Calculated properties

Experimentally, Tl2Au4S3 (phase not stated) has a band gap of 1.63 eV (direct). Within r2SCAN+D3(BJ), Tl2Au4S3 (Pmmn) is found to have a calculated widest gap near the Fermi level of 1.289 eV and a calculated gap between filled and empty levels of 1.289 eV. Sc4AsSe4 (I4/m) was studied in r²SCAN, where its lattice constant a equals 8.599 Å, its lattice constant c equals 5.485 Å, its density equals 4.673 g/cm³, its mean distance to the nearest neighbour equals 2.659 Å and its shortest distance between two atoms equals 2.616 Å. Hf substituting for W in WCoPt2 (I4/mmm) (1 in 9) was studied in r²SCAN, where its lattice constant a equals 3.817 Å, its lattice constant c equals 7.862 Å, its mean distance from the doped site to its 12 nearest neighbours equals 2.795 Å and its change in volume per atom equals 0.870 %. Within r²SCAN, a (110)-oriented slab of CdSiSb₂ (about 9 Å thick, orientation given in the ordered crystal's axes, with arsenic in place of the outermost antimony) is found to have an ionization potential of 5.05 eV.